First-principles data

* wurtzite aluminium nitride [No. 186], defect pair of gallium on the aluminum site and oxygen on the nitrogen site, charge 0, spin 1/2, about Cs symmetry, nucleus: N with 3 Al at 1.86 to 1.88 Å and 1 Ga at 1.97 Å, 1.97 Å from the atom with the most spin: HSE06 (remark: this charge is never the stable one) ¹⁴N A-tensor eigenvalue of smallest magnitude 35.8 MHz, ¹⁴N principal hyperfine coupling constant (middle by magnitude) 36.0 MHz, A(¹⁴N) principal value (largest in magnitude) 49.0 MHz, core spin-polarisation contribution to the ¹⁴N Fermi contact term -3.61 MHz